Calculated properties

Q: What does our DFT code (r2SCAN) give for Cl on Si(111)?
A: The ionization potential is 5.88 eV and the χ is 5.12 eV.

Task: estimate the HSE06 hybrid DFT result for ⅓ Br + ⅓ F + ⅓ N on Ge(111).
Answer: ionization potential 6.15 eV and χ 5.40 eV

Task: estimate the DFT code (r2SCAN) result for Si(111)–CF3.
Answer: ionization potential 6.38 eV and χ 5.62 eV

Q: What does HSE06 hybrid DFT give for the (111) surface of diamond strained by +1.1% and fully terminated with equal numbers of chlorine, fluorine and hydrogen atoms?
A: The ionization potential is 6.76 eV and the χ is 1.52 eV.

Q: What does VASP (HSE06) give for the 1:1:1 Cl/H/SiH3-terminated Si(111) surface (ε = +2.7%)?
A: The ionization potential is 5.30 eV and the χ is 4.32 eV.

Task: estimate the DFT code (r2SCAN) result for C-face 3C-SiC(111) terminated with ⅔ ML CN and ⅓ ML SiH3.
Answer: ionization potential 8.53 eV and χ 6.82 eV

Q: What does VASP (HSE06) give for the Si(111) surface with 2/3 ML H and 1/3 ML SH at a strain of −1.5%?
A: The ionization potential is 5.09 eV and the χ is 4.06 eV.

Task: estimate the DFT code (r2SCAN) result for ⅓ Br + ⅓ Cl + ⅓ NC on Si(111) at +2% strain.
Answer: ionization potential 6.63 eV and χ 6.01 eV